Calculated properties

According to MACE-MPA-0 (machine-learned potential), LaAgOSe (P4/nmm) has a bulk modulus K of 68 GPa.
At the DFT-PBEsol level, tetragonal NiZn2Si (No. 139) shows a bulk modulus K of 139 GPa.
According to rVV10, Ti3TeO5 (P31m) has a bulk modulus K of 43 GPa.
At the DFT-PBEsol level, tetragonal K2Mg2SbBi (No. 99) shows a bulk modulus K of 23 GPa.
At the MACE-MPA-0 (machine-learned potential) level, Y3Ir2CuAl3 (P-62m) shows a bulk modulus K of 97 GPa.
At the DFT-PBEsol level, HfTaNbMo3 (Cmm2) shows a bulk modulus K of 211 GPa.
According to DFT-PBEsol, tetragonal zircon BiVO4 has a bulk modulus K of 122 GPa. Experiment gives BiVO4 (C2/c) a bulk modulus of 150 GPa.
According to MACE-MPA-0 (machine-learned potential), rhombohedral LaCu2Si (No. 166) has a bulk modulus K of 77 GPa.
According to DFT-r2SCAN, In4Te3S (Pm) (remark: doubtful: it relaxed to a cell whose proportions differ from the given one's by over 8%) has a bulk modulus K of 21 GPa.
At the HISS level, Mo2IrNi (Pmm2) shows a bulk modulus K of 325 GPa.
According to EAM (force field), tetragonal MgZrAg (No. 129) (remark: doubtful: it relaxed to a cell whose proportions differ from the given one's by over 8%) has a bulk modulus K of 68 GPa.
At the Stillinger-Weber (force field) level, tetragonal Cd3ZnSe4 (No. 115) shows a bulk modulus K of 56 GPa.
At the DFT-PBEsol level, hexagonal La2YLuO6 (No. 187) shows a bulk modulus K of 108 GPa.
At the DFT-PBEsol level, trigonal YInCu2O4 (No. 164) (1:1 superlattice) shows a bulk modulus K of 130 GPa.
According to MACE-MPA-0 (machine-learned potential), orthorhombic Zr2Co2Sn (No. 65) has a bulk modulus K of 108 GPa.
At the DFT-HSE06 level, Pt7Pd (Fm-3m) shows a bulk modulus K of 265 GPa.
According to PET-OMAD-S (machine-learned potential), TiTaW4 (Cmmm) has a bulk modulus K of 231 GPa.
At the rVV10 level, triclinic Bi2AsPSe8 (No. 1) shows a bulk modulus K of 28 GPa.
At the DFT-PBEsol level, cubic NbNiSn (No. 216) shows a bulk modulus K of 159 GPa.
At the DFT-PBEsol level, CaAg2GeS4 (I222) shows a bulk modulus K of 49 GPa.
According to PET-MAD-S 1.6 (machine-learned potential), monoclinic Ga4AlP2BiSb2 (No. 8) has a bulk modulus K of 57 GPa.
According to MACE-MPA-0 (machine-learned potential), Sr2Al2O5 (C2/m) has a bulk modulus K of 105 GPa.
At the PET-OMAD-S (machine-learned potential) level, rhombohedral Ga5PSb4 (No. 160) shows a bulk modulus K of 52 GPa.
According to SevenNet-0+D3(BJ) (machine-learned potential), triclinic Ag2Au2Br3Cl5 (No. 1) has a bulk modulus K of 12 GPa.
At the PET-OMat-S (machine-learned potential) level, cubic Pd2P (No. 225) shows a bulk modulus K of 153 GPa.
At the DFT-PBEsol level, rhombohedral BaSr2Y4O9 (No. 146) shows a bulk modulus K of 116 GPa.
At the DFT-PBEsol level, Sc2RuCo (P4/mmm) shows a bulk modulus K of 144 GPa.
According to DFT-r2SCAN, monoclinic Na3EuBi2S6 (No. 12) has a bulk modulus K of 44 GPa.
At the MACE-MPA-0 (machine-learned potential) level, cubic VFe4Pd (No. 216) shows a bulk modulus K of 174 GPa.
At the PET-MAD-S 1.6 (machine-learned potential) level, cubic HfZrAl4 (No. 216) shows a bulk modulus K of 116 GPa.
According to DFT-PBEsol, orthorhombic ZrTa3B4 (No. 25) has a bulk modulus K of 267 GPa.
At the MACE-MPA-0 (machine-learned potential) level, tetragonal RuRh2Ag (No. 123) shows a bulk modulus K of 184 GPa.